{"compound": "Co4Ni4Si3Ge", "space_group": "Pm", "system": "+2% uniaxial strain along [010]", "method": "DFT-PBE", "volume [Å³ per atom]": 11.1}
{"compound": "Sr5Sb3O12", "space_group": "P-1, No. 2", "method": "MACE-MPA-0 (machine-learned potential)", "bulk modulus [GPa]": 108}
{"compound": "platinum monobismuthide", "space_group": "P63/mmc, No. 194", "system": "lattice fixed to that of PtSn", "method": "WC", "density of states within about 0.2 eV of the Fermi level [states/eV per atom]": 0.421, "mean Fermi velocity [10⁵ m/s]": 8.865}
{"compound": "h-tungsten trioxide", "space_group": "P6/mmm, No. 191", "method": "RPBE", "remark": "doubtful: it includes the strain energy of another functional's geometry", "energy of formation [eV per atom]": -1.97, "observed": "WO3 (monoclinic, P21/c): formation enthalpy -842.7 kJ/mol (298 K)"}